DFT results

At the transition-state theory on HSE06-D3(BJ)//r2SCAN+rVV10 level, the reaction C2H4(g) → C2H4* (addition to dangling bonds; one C atom bonds to each site) at neighbouring atoms of two dimers in one row (bare Ge and bare Ge) on unpassivated, adsorbate-free Si(001) surface, 2×1 (2.36 nm² slab cell) (remark: r2SCAN+rVV10 missed its lab check on barriers; a state with two lone dangling bonds may have a lower, spin-polarized form) shows a log10 of the rate constant in s⁻¹ from the adsorbed state at 800 °C of 11.0 and a log10 of the rate constant in s⁻¹ from the adsorbed state at 1000 °C of 11.2.
According to transition-state theory on rev-vdW-DF2//r2SCAN+rVV10, the reaction H* + H* → H2(g) (recombinative desorption) at neighbouring atoms of two dimers in one row (Si-H and Si-H) on otherwise clean 2×1-reconstructed Si(001) under an in-plane strain of −1.5% (2.29 nm² slab cell) (remark: r2SCAN+rVV10 missed its lab check on barriers; a state with two lone dangling bonds may have a lower, spin-polarized form) has a common logarithm of the reaction rate constant over the barrier (s⁻¹) at T = 400 °C of 1.0, a common logarithm of the reaction rate constant over the barrier (s⁻¹) at T = 600 °C of 3.9, a common logarithm of the reaction rate constant over the barrier (s⁻¹) at T = 800 °C of 5.7 and a common logarithm of the reaction rate constant over the barrier (s⁻¹) at T = 1000 °C of 6.9.
At the transition-state theory on ωB97M-V//r2SCAN+rVV10 level, the reaction Hf-O-H* + SiCl4 → Hf-O-SiCl3* + HCl (next cycle's ligand exchange; following O-H* + HfCl4 → O-HfCl3* + HCl and then O-HfCl3* + H2O → O-HfCl2(OH)* + HCl and then O-HfCl2(OH)* + H2O → O-HfCl(OH)2* + HCl and then O-HfCl(OH)2* + H2O → O-Hf(OH)3* + HCl; the grafted Hf is bonded to one O and one OH of the surface) on hydroxylated α-cristobalite SiO2(101) with 4.9 single silanols per nm² (1.63 nm² slab cell) (remark: r2SCAN+rVV10 missed its lab check on barriers) shows a log10[k(300 °C)/s⁻¹], starting from an intermediate of 3.0 and a log10[k(400 °C)/s⁻¹], starting from an intermediate of 4.4.